aqueous cleavage of the Si-H bond of Si-H on the dimer of a nine-atom cage cut from Si(100) and capped with H (a cluster model of silicon) by water, 3 further explicit waters, in pure water, associative path by LC-ωPBE-D3(BJ)/SMD//B3LYP-D4 (remark: this method missed its lab check; the change with temperature is unreliable) => log10 of the Eyring rate per bond in s⁻¹ (80 °C, in pure water) -9.3, log10 of the Eyring rate per bond in s⁻¹ (160 °C, in pure water) -6.9
a Si dangling bond (backed by three O) near the interface of SiO2 on Si(001) (model 2), 2.6 Å into the amorphous SiO2 from interface 1, total charge 0, reaction: among the atoms of Si• + HCl, a step that breaks H-Cl and Si-H and forms Si-H and Si-Cl by HISS (remark: one path at one site in one model; a more direct path may be much lower; the dangling bond's spin starts on another atom; not checked against measurements) => forward barrier 1.21 eV, reverse barrier 0.97 eV
bare, unpassivated (001) surface of the monoclinic polymorph of HfO$_2$, surface Hf atom (bonded to 4 O, and to O of the adsorbate; 0.8 Å below the adsorbate-free surface's top heavy atom) beside intact adsorbed MoO2Cl2, coverage 0.95 per nm² by r2SCAN ΔSCF on r2SCAN+rVV10 geometries (remark: its lab check passed, but had no case like this; the surface is metastable, as it has a lower form; partly dissociated, with a bond stretched by over 18%; its calibration, in a metal, may not carry over; at best metastable, as a reacted form is lower; a bond of the surface opens; less sure for a transition metal in a compound) => core-level Hf 4f7/2 binding energy (from the vacuum level of the adsorbate-free surface, calibrated to one measured line) 21.98 eV
gas-phase dissociative electron attachment e⁻ + AsCl2(NEtMe) → AsCl(NEtMe) + Cl⁻ by r2SCAN-D4//ωB97X-D3(BJ) (remark: not checked against measurements) => thermochemical threshold energy at 0 K -0.24 eV
a free-standing (011) film of 8 cation layers cut from polar orthorhombic (Pca21) Hf0.5Zr0.5O2, polar axis c, Hf and Zr in alternate planes, with 2 × (F⁻ added on the positive face and O replaced by F on the negative face) per 37 Å² cell, faces named by its polarization as cut by r2SCAN on r2SCAN+rVV10 geometries (remark: not checked against measurements) => energy of the crystal that it was cut from relative to the bulk monoclinic (P21/c) phase 54.6 meV per cation
OH-terminated α-quartz SiO$_2$(0001) (geminal silanols, 9.7 OH/nm²), etch step (*O)Si(OH)3 + H2O(g) + NH3(g) → *OH + NH3(g) + Si(OH)4(g) (H2O breaking the last Si-O back bond, with NH3 as the proton's relay; once the site has reacted with 1 H2O), 1.44 nm² cell by rev-vdW-DF2//r2SCAN+rVV10 (remark: not checked against measurements; other bonds change too) => reaction energy (from the separated reactants to the separated products) 0.77 eV, reaction energy (from the separated reactants to the adsorbed products, before desorption) -0.84 eV, desorption energy of both gaseous products 1.62 eV
gas-phase dissociative ionization e⁻ + SiMe2(SMe) → SiMe(SMe) + CH3⁺ + 2 e⁻ by r2SCAN-D4//ωB97X-D3(BJ) (remark: not checked against measurements) => thermochemical threshold energy at 0 K 12.36 eV
gas-phase dissociative ionization e⁻ + InH(NEt2) → In(NEt2)⁺ + H + 2 e⁻ by CCSD(T)//ωB97X-D3(BJ) (remark: not checked against measurements) => thermochemical threshold energy at 0 K 7.85 eV
wurtzite gallium nitride, Ti$_\text{i}$, charge +1, spin 3/2, about C3v symmetry, nucleus: Ga with 4 N at 1.95 to 1.96 Å, 3.8 Å from the atom with the most spin, mean of 3 alike by r2SCAN on HSE06 geometries (remark: the ground state is unsure; the isotropic part lacks core polarization; in a test radical the isotropic part was over 25% off the all-electron value) => isotropic ⁶⁹Ga hyperfine coupling a 25.2 MHz, axial ⁶⁹Ga hyperfine coupling b (A∥ = a + 2b) 0.66 MHz
gaseous B2Cl4, name: diboron tetrachloride by r2SCAN-D4//ωB97X-D3(BJ) => adiabatic ionization energy 9.55 eV
adsorbed NH on the (111) surface of copper, 0.9 nm² cell by rev-vdW-DF2 => mean formation energy per adsorbate (1.1 per nm², against NH3(g) and H2(g)) 0.68 eV, mean formation energy per adsorbate (4.4 per nm², against NH3(g) and H2(g)) 0.68 eV
molybdenum (space group Im$\bar{3}$m, cubic), random substitution of molybdenum by aluminum, 6.0 per 100 lattice sites, atoms at rest, averaged over directions by PBEsol + Kubo-Greenwood (remark: not checked against measurements) => residual resistivity 37.5 μΩ cm, residual resistivity per defect concentration 6.2 μΩ cm per % of sites
CuCl2(001), reaction Cu(CO)2* + 2 Cl* → Cu vacancy + CuCl2(CO)2(g) at a top Cu atom (originally bonded to 4 Cl), 1.67 nm² cell by HSE06-D3(BJ)//r2SCAN+rVV10 (remark: not checked against measurements; a lower magnetic state may exist; an electron also moves, which the equation doesn't show; its electronic state is in doubt) => desorption energy of the etch product 1.39 eV
germanium-I, V$_\text{Ge}$–H$_\text{i}$, net spin 1 μB at charge 0 and 0 μB at charge -1 by HSE06 (remark: the spin is unsure; such barriers missed their lab check, and real ones can be far lower) => Marcus capture barrier (hole capture at charge -1) 0.01 eV
amorphous Al2O3 with 7.2 OH per nm², ethanethiol adsorbed, 1.11 nm² cell, gas at 10 Pa by transition-state theory on ωB97M-V//r2SCAN+rVV10 (remark: not checked against measurements; one patch of a glass that a learned potential made; the slab has a lower form) => log10 of the equilibrium fractional coverage by the intact molecule, ignoring reactions (250 °C) -5.5
bixbyite yttrium oxide, H$_\text{i}$, charge +1, C1 symmetry, atom: the defect's H, with 1 O and 3 Y as neighbours by r2SCAN => single-atom (Einstein) wavenumber (stiffest axis, with all other atoms held) 3173 cm-1, single-atom (Einstein) wavenumber (middle axis, with all other atoms held) 997 cm-1, single-atom (Einstein) wavenumber (softest axis, with all other atoms held) 818 cm-1